DFT-r2SCAN gives the (001) orthorhombic W3Mo2Si10 surface in Fmmm, #69 (11.3 Å film) a computed energy band gap of 0.00 eV.
DFT (LDA) predicts that the (110) surface of Fe2Ni in Cmme (3.5 Å film) has a computed energy band gap of 0.00 eV.
r2SCAN+D4 predicts that the (100) tetragonal SrCdSi3 surface in I4mm, #107 (7.0 Å film) has a computed energy band gap of 0.00 eV.
DFT-PBEsol gives the (100) orthorhombic RbNaLi2O2 surface in Pmn2_1, #31 (6.9 Å film) a computed energy band gap of 1.50 eV.
DFT-HSE06 gives SnTiSiO6 in P1 a computed energy band gap of 5.18 eV.
DFT-PBE gives the (110) cubic lithium fluoride surface in Fm-3m, #225 (15.6 Å film) a computed energy band gap of 6.11 eV. Experimentally, bulk LiF (Fm-3m) has a band gap of 14.2 eV (bulk).
HSE06@PBE predicts that the (0001) surface of GaP in R-3m (6.4 Å film) has a computed energy band gap of 2.51 eV. Experimentally, bulk GaP (F-43m) has a band gap of 2.24 eV (300 K).
revPBE gives tetragonal MgZnTe2 in P-4m2, #115 a computed energy band gap of 1.57 eV.
HSE06+D3(BJ) predicts that the (010) orthorhombic SnGeN2 surface in Ima2, #46 (7.7 Å film) has a computed energy band gap of 2.09 eV.
PBE0@PBE predicts that the (110) cubic hafnium(IV) silicate surface in F-43m, #216 (8.7 Å film) has a computed energy band gap of 3.28 eV. Experiment gives bulk HfSiO4 (amorphous) a band gap of 6.0 eV.
HSE06@PBE gives a 2D sheet of monoclinic diarsenic triselenide in C2/m, #12 (2 layers) a computed energy band gap of 1.18 eV. Measurements on bulk As2Se3 (amorphous) find an optical gap of 1.77 eV.
DFT-PBE gives a sheet of SnSb2Se2Te2 a computed energy band gap of 0.33 eV.